DFT results

A Rb-on-Ba substitution in BaLa2O4 (#227) (site fraction 1/4) was studied in optB86b-vdW (remark: doubtful: it includes the strain energy of another functional's geometry), where its substitution energy equals 4.4 eV.
The (100) surface of Sr3GeO (Pnma) (10.6 Å film) was studied in HISS+SOC, where its calculated band gap equals 0.4 eV.
The (101) facet of SrRuGa (#129) (7.5 Å thick film) was studied in PBEsol, where its work function equals 3.7 eV.
Within PBEsol, ZrNi3Zn2 (#164) is found to have a lowest optical phonon at the zone centre (negative if imaginary) of 52.41 cm⁻¹.
Within HSE06+D3(BJ), In4TeSe2S (#6) is found to have a mean electron mass of 0.15 m_e.
A neutral Cu-site vacancy (next to 9 Cu and 3 Rh) in Rh2Cu5 (#2) (28-site supercell, μ_Cu at the Cu-rich limit) was studied in optPBE-vdW (remark: doubtful: it includes the strain energy of another functional's geometry), where its defect formation energy equals 1.0 eV.
Within r²SCAN, an isolated sheet of SnPS3 (#148) (1L) is found to have an electron affinity of 4.0 eV.
La3LuO4Bi4S8 (#107) was studied in rev-vdW-DF2, where its energy of formation equals -1.9 eV/atom.
Within PET-OMat-S (machine-learned potential), ScSbSe (#129) is found to have a shear modulus (Hill average) of 33.18 GPa, a Young's modulus (Hill average) of 82.23 GPa, an elastic constant C11 of 118.1 GPa, an elastic constant C12 of 45.32 GPa, an elastic constant C13 of 13.76 GPa and an elastic constant C33 of 99.29 GPa.
Mg7CuPb4 (#44) (middle impurity pair) was studied in PBEsol, where its shortest distance between the two Cu atoms equals 4.763 Å.
The (100) facet of UGeTe (#139) (4.1 Å thick film) was studied in LDA, where its density of states within about 0.2 eV of the Fermi level equals 3.370 states/eV per atom, its spin polarisation near the Fermi level equals 86.31 % and its largest spin moment on one atom equals 1.859 μB.
A (010) slab of Pd5Ag (t ≈ 12 Å, outermost Pd atoms replaced with Ni) was studied in PBEsol, where its density of states within about 0.2 eV of the Fermi level equals 1.593 states/eV per atom, its spin polarisation near the Fermi level equals -61.12 % and its largest spin moment on one atom equals 0.867 μB.